Computed values

VCl3, sheet, under an in-plane biaxial strain of +1.2% / BLYP / workfunction: 5.91 eV
NaCuS in P4/nmm, +1% biaxial strain in the (001) plane / PBEsol / calculated bandgap: 0.32 eV
HfPtS2Se2 in Pm, +2.25% shear strain between [010] and [100] / PBEsol / orientationally averaged effective hole mass (harmonic average): 0.616 m_e
TiSnF8, sheet, under an in-plane biaxial strain of -2% / PBE / nearest-neighbor distance averaged over all atoms: 1.875 Å / thickness between the outermost atoms: 3.801 Å / shortest F–X distance (X in the first shell): 1.785 Å / maximum first-shell bond length around fluorine: 2.043 Å
FeCoO2 in P3m1, no. 156, uniaxial [0001] strain of -1.5% / PBEsol / calculated bandgap: 0.00 eV
Na4RhO4 in I4/m, no. 87 / PBE / largest single-site spin moment (m_max): 1.577 μB
Sr2CuCoO6 in P4/mmm, no. 123, uniaxial [100] strain of +2% / SevenNet-0 (machine-learned potential) / mean atomic volume: 11.8 Å^3/atom
CoAuSi2 in Pmn2_1, no. 31 / MACE-MPA-0 (machine-learned potential) / Voigt–Reuss–Hill shear modulus: 44.71 GPa / isotropic Young's modulus in the Voigt–Reuss–Hill (VRH) scheme: 122.5 GPa / Poisson's ratio from the Hill-averaged bulk and shear moduli: 0.370 / longitudinal acoustic velocity (polycrystalline average): 4.852 km s⁻¹ / polycrystalline shear wave velocity: 2.203 km s⁻¹ / elastic-constant Debye temperature TD: 306.4 K
Dy3Mn2Ga3 in Cmcm, no. 63 / PBE / a: 4.299 Å / unit cell dimension b: 10.97 Å / c-axis length: 14.18 Å
In2PCl in R-3m, no. 166 / PET-OMat-S (machine-learned potential) (remark: without LO-TO splitting) / ω_max(Γ): 214 cm^-1
PbZnS2 in R3m, no. 160 / PET-OMat-S (machine-learned potential) / lowest optical-branch frequency at the BZ center (negative for an imaginary mode): 32.75 cm^-1
CaNi2O4 in I4_1/a, no. 88, (001) in-plane biaxial strain of +2.4% / PBEsol / magnetization M: 0.29 μ_B/atom